tetragonal V$_2$W$_9$Sn in No. 139 by r²SCAN (remark: the magnetic order is undecided) -> net magnetization 0.00 Bohr magnetons per atom
siliceous ferrierite (SiO$_2$) in No. 71 by r2SCAN+rVV10 -> net magnetization 0.00 Bohr magnetons per atom
Rb2Sc6Se6S3 in P-31m by r²SCAN -> net magnetization 0.00 Bohr magnetons per atom
trigonal TiVMo in No. 156 by r²SCAN (remark: the magnetic order is undecided) -> net magnetization 0.15 Bohr magnetons per atom
hexagonal Mo$_3$N$_2$ in No. 194 by r²SCAN -> net magnetization 0.00 Bohr magnetons per atom
tetragonal TiNi$_6$Pt$_4$ZnAl$_8$ in No. 82 by PBEsol -> net magnetization 0.00 Bohr magnetons per atom
cubic HfCoSn in No. 216 by r²SCAN -> net magnetization 0.00 Bohr magnetons per atom
thiospinel CuIr$_2$S$_4$ by r2SCAN+rVV10 -> net magnetization 0.00 Bohr magnetons per atom
triclinic TlCd$_{15}$Be$_4$S$_{20}$ in No. 1 by r2SCANh -> net magnetization 0.00 Bohr magnetons per atom
trigonal Pt$_4$Cu in No. 164 by r²SCAN -> net magnetization 0.00 Bohr magnetons per atom
KGeBr3 in Pnma by HSE06 -> net magnetization 0.00 Bohr magnetons per atom
rhombohedral Zr$_6$Pb$_3$C$_4$ in No. 160 by r²SCAN -> net magnetization 0.00 Bohr magnetons per atom
Fe2Pt3Bi in I4/mmm by r²SCAN (remark: the magnetic order is undecided) -> net magnetization 0.00 Bohr magnetons per atom
InS in I4/mcm by HSEsol -> net magnetization 0.00 Bohr magnetons per atom
Ti6In2Al2N3 in R-3m by r²SCAN -> net magnetization 0.00 Bohr magnetons per atom
Zr3Sn2C2 in R-3m by r²SCAN -> net magnetization 0.00 Bohr magnetons per atom
TlScW2O8 in C2/c by r²SCAN -> net magnetization 0.00 Bohr magnetons per atom
triclinic CuGa$_7$Ti$_8$O$_{28}$ in No. 1 by HSE06 -> net magnetization 0.00 Bohr magnetons per atom
rhombohedral EuB$_2$O$_4$ in No. 148 by r²SCAN (remark: the magnetic order is undecided) -> net magnetization 1.00 Bohr magnetons per atom
hexagonal InBO$_3$ in No. 182 by r²SCAN -> net magnetization 0.00 Bohr magnetons per atom
KW7N12 in P-31m by BEEF-vdW -> net magnetization 0.00 Bohr magnetons per atom
orthorhombic Pt$_2$Zn in No. 62 by r²SCAN -> net magnetization 0.00 Bohr magnetons per atom
rhombohedral Fr$_2$Li$_{11}$Bi$_3$Te$_2$ in No. 160 by r2SCAN+D4 -> net magnetization 0.00 Bohr magnetons per atom
Pa2SnO6 in I4/mmm by r²SCAN -> net magnetization 0.00 Bohr magnetons per atom
trigonal Hf$_2$SbSe$_6$ in No. 162 by r2SCAN+rVV10 -> net magnetization 0.00 Bohr magnetons per atom
AuMo4N2 in P63/mmc, no. 194 by r²SCAN -> net magnetization 0.00 Bohr magnetons per atom
CrO8RuSr2 in I-4m2, no. 119 by r²SCAN -> net magnetization 0.00 Bohr magnetons per atom
orthorhombic NbRh$_5$ in No. 65 by r²SCAN -> net magnetization 0.00 Bohr magnetons per atom
Ca6PbSiO2 in Fm-3m by r²SCAN -> net magnetization 0.00 Bohr magnetons per atom
trigonal Ta$_2$Ga$_2$C in No. 164 by r²SCAN -> net magnetization 0.00 Bohr magnetons per atom
orthorhombic KCuHfSe$_3$ in No. 62 by r²SCAN -> net magnetization 0.00 Bohr magnetons per atom
rhombohedral SrCa$_3$CdO$_5$ in No. 160 by r²SCAN -> net magnetization 0.00 Bohr magnetons per atom